Simulation summary

crystal & system & theory & shortest distance from the molecule's O to the surface's W [Å] & shortest distance from the molecule's Mo to the surface's W [Å] & height of the precursor's Mo above the undisturbed layer's top heavy atom [Å] & net Bader charge of the adsorbed molecule [e] \\
\hline
W (110), bare & MoOCl4 adsorbed on a full inhibitor layer of butanethiol (bound by BuSH → C4H9* + S* + ½ H2; 2.7 per nm²), less one molecule per cell,, 1.48 nm² cell & r2SCAN+rVV10 & 2.07 & 2.57 & -2.4 & -2.41 \\